Simulation summary

MgC₂ (P4₂/mnm), Te substitutional on Mg (Te(Mg)), 25% Te substitution | DFT-HSE06 | theoretical maximum gap around the Fermi energy 0.654 eV | theoretical gap between the highest occupied and lowest unoccupied levels 0.654 eV
Zr4RuRh (P4/mmm), (110) surface, 6.9 Å film | r²SCAN+rVV10 | surface formation energy 2.06 J m-2
ZnIn₂Se₄, Li substitutional on Zn (Li(Zn)) in a sheet, on 1 of 4 sublattice sites | DFT-r2SCAN | unit-cell parameter a 4.049 angstrom | z_max − z_min of the atomic positions 10.21 angstrom | ⟨d⟩ from the doped site to its 3 NNs 2.492 angstrom | relative change in area per atom -0.418 %
Zr₂CrWTa₄C₈ (P1̄) | r²SCAN+rVV10 (remark: doubtful: it includes the strain energy of another functional's geometry) | mixing energy relative to ZrCrTa₂C₄ and ZrWTa₂C₄ in the C2/m structure -4.381 meV per atom
PdZrMoSe6 (Cm), neutral B interstitial, 27-atom cell | r²SCAN+rVV10 | maximum atomic displacement in the host lattice 0.653 angstrom
Ba3SrNb2O9 (P-3m1), Zr substituting for Nb, 1 in 4 | DFT (LDA) (remark: doubtful: it includes the strain energy of another functional's geometry) | substitution energy E_sub 1.11 eV
MgZn₂O₃ (I4̄m2), neutral vacant O site (Va(O)) (next to 2 Mg and 2 Zn), 30-atom host supercell, chemical potentials taken from the elemental phases | optB88-vdW (remark: doubtful: it includes the strain energy of another functional's geometry) | defect formation enthalpy ΔHf 5.19 eV
Ag₁₃In₂ (P1̄) | DFT-HSE06 (remark: doubtful: it includes the strain energy of another functional's geometry) | E_f -0.04 eV per atom